In4Ga2PAs5 (Pm)
functional: MN15
computed widest gap near the Fermi level: 1.822 eV
computed gap between filled and empty levels: 1.822 eV

monoclinic SbVS4 (P2/m, monoclinic), nanosheet, 1 monolayer
functional: r2SCAN+D3(BJ)
formation energy: -0.6 eV per atom

cubic Cs2SnHgBr6 (Fm-3m, cubic), neutral missing Sn atom (VSn), 40 atoms per supercell
functional: MS1
remark: doubtful: the moment doesn't fit the electron count, so bands are partly filled on this k-mesh
net spin moment of the cell: 1 μB
largest spin moment on one atom: 0.081 μB

monoclinic Pb5SnSe3Te3 (Cm, monoclinic)
functional: HSE06 hybrid DFT
computed widest gap near the Fermi level: 0.834 eV
computed gap between filled and empty levels: 0.834 eV

monoclinic CsIn5S8 (C2/m, monoclinic), neutral missing In atom (VIn) (site 2 of 3), 28 atoms per supercell
functional: GGA-PBEsol
remark: doubtful
net spin moment of the cell: 0.333 μB
largest spin moment on one atom: 0.117 μB

monoclinic Cs3RbSn4Bi4 (Cm, monoclinic)
functional: PET-OMat-S+D3(BJ) (machine-learned potential)
transverse speed of sound in a polycrystal: 1.230 km/s
elastic Debye temperature: 117.5 K

La3Au4Sn2 (C2/m), (010) surface, 4.7 Å film
functional: r2SCAN meta-GGA
mean distance to the nearest neighbour: 2.964 Å
distance between the film's outermost nuclei: 3.136 Å
shortest distance between two atoms: 2.823 Å

cubic Sr2Ca6Ir(111) slab (Fm-3m, cubic), t_film = 6.5 Å
functional: r2SCAN meta-GGA
mean distance to the nearest neighbour: 3.017 Å
distance between the film's outermost nuclei: 3.302 Å
shortest distance between two atoms: 2.741 Å

orthorhombic V2TaNbO8 (Cmm2, orthorhombic), neutral missing O atom (Va_O) (site 1 of 4), pure-element reservoirs, 24-atom supercell
functional: r2SCAN meta-GGA
formation energy: 5.8 eV

hexagonal LaPt2Ag3 (P6/mmm, hexagonal), Y-for-La substitution (YLa), 1 out of 6
functional: rev-vdW-DF2
remark: doubtful: it includes the strain energy of another functional's geometry
substitution energy: 0.4 eV

trigonal NbTi2Si2C5 (P3m1, trigonal), Ge-for-Si substitution (GeSi) (site 1 of 2), 1 out of 8
functional: GGA-PBEsol
density of states within about 0.4 eV of the Fermi level: 0.312 states/eV per atom

Zr2Sn (P63/mmc), Mo substituting for Zr (11-fold site), 1 in 24
functional: DFT-LDA
remark: doubtful: it includes the strain energy of another functional's geometry
substitution energy: 1.8 eV